We ran RPBE//rev-vdW-DF2 on the dissociation of adsorbed CO2 into adsorbed CO and O on Ru(0001) and found that its TS energy vs. gas-phase reactant is 0.55 eV. When the reaction Mo(CH2CHCH2)Cp(CO)2* → Mo(cyclo[CCHCHCHCH])(CH2CHCH2)(CO)2* + H* on Mo(110) precovered with 2.9 CH2CHCH2 per nm² (1.75 nm² cell) is calculated with r²SCAN+rVV10//rev-vdW-DF2 (remark: the same calculation in rev-vdW-DF2 missed its lab check on clean surfaces' barriers; the layer rearranges into a higher form than its reference, and a lower one may exist; the search may have missed a lower arrangement of the layer), the TS energy vs. gas-phase reactant is -1.64 eV and the ΔEa,app (covered − clean), with gas-phase reference states is 3.01 eV.